Simulation summary

1. wurtzite gallium mononitride, Fe_Ga–H_i center, net spin 5 μB at charge +1 and 4 μB at charge 0, in a metastable form at charge 0: DD-r2SCAN (remark: a lower electronic state was found; such values missed their lab check) classical (Franck-Condon) emission energy for radiative electron capture at charge +1 0.90 eV, vertical optical ionization energy, electron to the conduction band, initial charge state 0 2.61 eV, E_em for hole capture at q = 0 (vertical, if radiative) 1.08 eV, E_opt (vertical), hole photoionization to the valence band from charge +1 2.79 eV
2. baddeleyite (zirconium(IV) oxide), point defect Sb_Zr, net spin 1 μB at charge 0 and 0 μB at charge -1: DD-r2SCAN (remark: one charge is never the lowest (negative U); such values missed their lab check) classical (Franck-Condon) emission energy for radiative electron capture at charge 0 1.53 eV, vertical optical ionization energy, electron to the conduction band, initial charge state -1 3.96 eV
3. 4H-carborundum in P6_3mc, Ti_Si–H_i center, on the quasi-cubic site of Si, net spin 0 μB at charge +1 and 1 μB at charge 0: HSE06 hybrid DFT (remark: one charge is never the lowest (negative U); such energies were too low in their lab check) classical (Franck-Condon) emission energy for radiative electron capture at charge +1 0.41 eV, vertical optical ionization energy, electron to the conduction band, initial charge state 0 1.71 eV, E_em for hole capture at q = 0 (vertical, if radiative) 1.43 eV, E_opt (vertical), hole photoionization to the valence band from charge +1 2.73 eV
4. hafnium zirconate in Pc, point defect Sr_Hf, net spin 2 μB at charge +2 and 1 μB at charge +1: HSE06 hybrid DFT (remark: the same atoms are lower as another defect; such energies were too low in their lab check) classical (Franck-Condon) emission energy for radiative electron capture at charge +2 3.49 eV
5. cubic yttrium sesquioxide in Ia-3, point defect Sb_Y, on the Y site with 6 O neighbours at a mean 2.28 Å, net spin 0 μB at charge 0 and 1 μB at charge -1, in a metastable form at charge -1: HISS (remark: one charge is never the lowest (negative U); the host also self-traps holes; such values missed their lab check) E_em for hole capture at q = -1 (vertical, if radiative) 3.48 eV
6. alpha-aluminum(III) oxide, point defect Ni_Al, net spin 1 μB at charge 0 and 2 μB at charge -1: HISS (remark: such values missed their lab check) classical (Franck-Condon) emission energy for radiative electron capture at charge 0 5.48 eV, vertical optical ionization energy, electron to the conduction band, initial charge state -1 8.39 eV, E_em for hole capture at q = -1 (vertical, if radiative) 1.06 eV, E_opt (vertical), hole photoionization to the valence band from charge 0 3.97 eV
7. rutile TiO2 in P42/mnm, Os on Ti's site, net spin 1 μB at charge +3 and 2 μB at charge +2: HSE06 hybrid DFT (remark: depends on the cell's size; such energies were too low in their lab check) classical (Franck-Condon) emission energy for radiative electron capture at charge +3 1.48 eV, vertical optical ionization energy, electron to the conduction band, initial charge state +2 3.02 eV
8. bixbyite diindium trioxide in Ia-3, point defect Tc_In, on the In site with 6 O neighbours at a mean 2.18 Å, net spin 2 μB at charge +2 and 3 μB at charge +1, in a metastable form at charge +2: HSE06 hybrid DFT (remark: such energies were too low in their lab check) classical (Franck-Condon) emission energy for radiative electron capture at charge +2 0.78 eV, vertical optical ionization energy, electron to the conduction band, initial charge state +1 2.56 eV
9. indium gallium zinc oxide in P2/m, Ga_Zn–V_In center, with its cations ordered, on the In site with 6 O neighbours at a mean 2.19 Å, net spin 1 μB at charge -1 and 0 μB at charge -2: r2SCAN meta-GGA (remark: such energies were too low in their lab check) classical (Franck-Condon) emission energy for radiative electron capture at charge -1 0.78 eV, E_opt (vertical), hole photoionization to the valence band from charge -1 1.01 eV
10. β-trisilicon tetranitride, B_Si–O_N center, on the N site with 3 Si neighbours at a mean 1.74 Å, net spin 1 μB at charge -1 and 0 μB at charge -2, in a metastable form at charge -1: HISS (remark: one charge is never the lowest (negative U); the pair isn't bound at some charges; such values missed their lab check) classical (Franck-Condon) emission energy for radiative electron capture at charge -1 0.06 eV, vertical optical ionization energy, electron to the conduction band, initial charge state -2 3.78 eV, E_em for hole capture at q = -2 (vertical, if radiative) 2.84 eV, E_opt (vertical), hole photoionization to the valence band from charge -1 6.57 eV
11. zinc-blende ZnSe, point defect Ti_Zn, net spin 0 μB at charge +2 and 1 μB at charge +1: HISS (remark: such values missed their lab check) classical (Franck-Condon) emission energy for radiative electron capture at charge +2 2.31 eV, E_opt (vertical), hole photoionization to the valence band from charge +2 0.55 eV
12. tetragonal rutile tin(IV) oxide, point defect Os_Sn, net spin 2 μB at charge +2 and 3 μB at charge +1, in a metastable form at charge +2: r2SCAN meta-GGA (remark: a lower electronic state was found; such energies were too low in their lab check) classical (Franck-Condon) emission energy for radiative electron capture at charge +2 0.78 eV, E_opt (vertical), hole photoionization to the valence band from charge +2 1.00 eV
13. monoclinic gallium sesquioxide, point defect Sr_Ga, on the Ga site with 6 O neighbours at a mean 2.00 Å, net spin 1 μB at charge +2 and 2 μB at charge +1: r2SCAN meta-GGA (remark: the same atoms are lower as another defect; the spin is unsure; may be a broken-symmetry spin state; one charge would lose its carrier to a band; such energies were too low in their lab check) classical (Franck-Condon) emission energy for radiative electron capture at charge +2 2.55 eV
14. α-quartz silicon(IV) oxide in P3_221, point defect Tc_Si, net spin 3 μB at charge 0 and 4 μB at charge -1: HISS (remark: such values missed their lab check) classical (Franck-Condon) emission energy for radiative electron capture at charge 0 1.86 eV, vertical optical ionization energy, electron to the conduction band, initial charge state -1 5.27 eV, E_em for hole capture at q = -1 (vertical, if radiative) 3.70 eV, E_opt (vertical), hole photoionization to the valence band from charge 0 7.11 eV
15. rhombohedral perovskite lanthanum aluminium oxide, point defect Mn_Al, net spin 4 μB at charge 0 and 5 μB at charge -1: HISS (remark: such values missed their lab check) classical (Franck-Condon) emission energy for radiative electron capture at charge 0 0.60 eV, vertical optical ionization energy, electron to the conduction band, initial charge state -1 3.76 eV, E_em for hole capture at q = -1 (vertical, if radiative) 2.40 eV, E_opt (vertical), hole photoionization to the valence band from charge 0 5.56 eV
16. monoclinic hafnium(IV) oxide, S_O–H_i center, on the O site with 3 Hf neighbours at a mean 2.08 Å, net spin 1 μB at charge 0 and 0 μB at charge -1: DD-r2SCAN (remark: one charge is never the lowest (negative U); such values missed their lab check) classical (Franck-Condon) emission energy for radiative electron capture at charge 0 1.37 eV, vertical optical ionization energy, electron to the conduction band, initial charge state -1 4.90 eV